r²SCAN+rVV10//PBE0-D3(BJ) gives the gas-phase reaction CH2CCHNH2 → CHCCHNH + H2 (remark: the same calculation in ωB97M-V missed its lab check on main-group barriers) an activation enthalpy at 298 K (one step) of 276.2 kJ/mol.
rev-vdW-DF2 gives Pd in place of one Si atom in the top plane of the Si-terminated PtSi(011) surface (axes b < a < c) a height of Pd above the clean surface's top atoms of 0.16 Å, a displacement of Pd from the lattice site of 0.22 Å, a distance from Pd to the nearest Si of 2.40 Å, a distance from Pd to the nearest Pt of 2.72 Å, a Bader charge of Pd of -0.17 e and a largest displacement of a host atom of 0.39 Å.
DFT-r2SCAN gives Er on Ge's site in zinc-blende GeSi [F-43m] (ordered model, charge +1, Er relaxed off the site) a distance from Er to Si (the 2 nearest Si among the neighbors of Er and of its starting site) of 2.67 Å and a distance from Er to Si (the 3rd to 4th nearest Si among the neighbors of Er and of its starting site) of 2.82 Å.
optB86b-vdW on r²SCAN geometries predicts that Sc diffusing by the vacancy mechanism in Cu [Fm$\bar{3}$m, No. 225] (replacing copper, with a copper-site vacancy as its partner) (remark: not checked against measurements) has a migration barrier (in all three dimensions) of 0.65 eV, a top of the highest hop in which the guest moves (above the lowest guest-vacancy pair) of 0.23 eV and a solute-vacancy binding energy (positive if they attract) of 0.23 eV.
HSE06//r²SCAN+rVV10 gives the removal of one surface atom as H2O(g) on clean (110) surface of rutile-phase GeO$_{2}$ following HCl adsorption to a coverage of 1.9 molecules/nm² (A = 1.07 nm² per surface cell) (remark: not checked against measurements; an upper bound; sensitive to the slab's thickness) a removal energy (at the easiest site found, with any ligands taken from the surface) of 3.86 eV.
DD-PBE0 gives a-In-Si-O (In:Si = 5:1) containing an H_i defect (sample #4, 155 atoms) (remark: a learned potential made the glass; not checked against measurements) a transition level below conduction band (+1/-1, between each charge's most stable site, counting only the hydride at -1) of -0.65 eV and a transition level below conduction band (+1/-1, between each charge's most stable site) of -0.27 eV.
DFT-HSE06 gives O vacancy in the vicinity of the a-HfO$_{2}$/a-La$_{2}$O$_{3}$ interface (depth 4.9 Å in a-La$_{2}$O$_{3}$ from interface 1, site with 4 La bonds, Fermi level at the a-La$_{2}$O$_{3}$ valence-band maximum, referenced to O$_{2}$ molecules) (remark: one site in one model; not checked against measurements) a formation energy (charge 0) of 5.68 eV, a formation energy (charge -1) of 10.06 eV and a formation energy (charge -2) of 14.62 eV.
HSE06 ΔSCF on r²SCAN+rVV10 geometries predicts that an O atom (in C4H10AlO; bonded to C and Al; accepting 2 H bonds from O) of the adsorbed product of the step O-H* + AlMe2(OiPr) → O-AlMe(OiPr)* + CH4 on amorphous SiO2 with 4.1 OH per nm² (coverage 0.69 per nm²) (remark: its lab check passed, but had no case like this; one small patch, and a learned potential made the glass; the surface is metastable, as it has a lower form; the product may have lower forms) has a core-level O 1s binding energy (from the vacuum level of the adsorbate-free surface, calibrated to one measured line) of 537.03 eV and a core-level O 1s binding-energy shift (relative to the substrate's own line) of -1.14 eV.
DFT-PBEsol gives the band of the W-O stretch of O bonded to Hf and three W (the 2nd highest in wavenumber of 3 such; one mode per cell) at the reacting site after the step HfCl4 → HfCl3* + Cl* on θ_O = 0.5 ML on W(110), threefold hollow sites, (2×1) (A$_{cell}$ = 1.1 nm²) (remark: the product may have lower forms) a mean length of the stretching bonds of 2.081 Å.
PBEsol ΔSCF on r²SCAN+rVV10 geometries gives a surface Y atom (bonded to 5 O; 1.6 Å below the adsorbate-free surface's top heavy atom; one of 2 alike) beside the adsorbed product of the step O-H* + AlMe3 → O-AlMe2* + CH4 on hydroxylated bixbyite Y2O3(111), with 3.1 bridging OH per nm² (coverage 0.52 per nm²) (remark: its lab check passed, but had no case like this; its calibration, in a metal, may not carry over; the product may have lower forms; less sure for a transition metal in a compound) a core-level Y 3d5/2 binding energy (from the vacuum level of the adsorbate-free surface, calibrated to one measured line) of 160.06 eV.
RPBE on rescaled r²SCAN geometries gives an isolated [110] wire in vacuum, 0.92 nm in diameter, of Pt$_{2}$Si [I4/mmm, No. 139] (24 atoms per unit cell, composition Pt$_{16}$Si$_{8}$) (remark: not checked against measurements) an excess energy over the bulk crystal (0 K) of 0.569 eV/atom and an excess energy per nominal surface area (0 K) of 1.33 J/m².
DFT-r2SCAN gives Sc-doped GaP (F-43m, 7.7×10²⁰ cm⁻³, 3.12% of Ga sites substituted) (neutral dopants in a periodic supercell, lattice constants fixed at the undoped r2SCAN values, -43m site symmetry) (remark: not checked against measurements) a mean nearest-neighbor distance of Sc of 2.509 Å, a displacement of Sc from the lattice site of 0.00 Å and a mean nearest-neighbor distance of the replaced atom in the undoped host of 2.361 Å.
r²SCAN+rVV10 predicts that initially bare Si-Co-Si-trilayer-terminated CoSi$_{2}$(111) after adsorption of 8.2 S per nm² (A = 1.10 nm² per surface cell) (remark: a rebuilt layer, which a real surface needn't reach) has a work function of 5.27 eV and a change in work function from the unmodified surface of -0.06 eV.
ωB97M-V/SMD//B3LYP-D4 predicts that the breaking of the boron–oxygen bond of B(OH)$_{2}$–OSi(OH)$_{3}$, a molecular model of borosilicate glass, by the F⁻ anion in water (associative pathway, 2 additional explicit waters, etchant concentration 1 mol/L) (remark: this method missed its lab check) has a Gibbs energy of the reactant complex relative to the separated reactants (25 °C) of -8.1 kJ/mol, a Gibbs energy of the first transition state relative to the separated reactants (B-F forms, 25 °C) of 17.2 kJ/mol, a Gibbs energy of the intermediate relative to the separated reactants (adduct, 25 °C) of -14.0 kJ/mol, a Gibbs energy of the second transition state relative to the separated reactants (B-O breaks, 25 °C) of 57.0 kJ/mol and a Gibbs energy of the product complex relative to the separated reactants (25 °C) of -8.8 kJ/mol.
RPBE//rev-vdW-DF2 gives the reaction SiBrI3* → SiI3* + Br* on Si-terminated hexagonal MoSi2(10-11) (remark: not checked against measurements; the surface itself rearranges; an adsorbate has partly split) a reaction energy (each species adsorbed separately) of -0.74 eV.
DFT-r2SCAN predicts that the Cl-N pair (Cl$_{\mathrm{C}}$–N$_{\mathrm{C}}$) in 4H-SiC (lowest-energy configuration for each charge state) (remark: not checked against measurements) has a lowest principal value of the elastic dipole (positive if it expands the crystal) (charge +1, Fermi level at the valence band top) of 6.6 eV, a middle principal value of the elastic dipole (positive if it expands the crystal) (charge +1, Fermi level at the valence band top) of 14.4 eV and a highest principal value of the elastic dipole (positive if it expands the crystal) (charge +1, Fermi level at the valence band top) of 32.9 eV.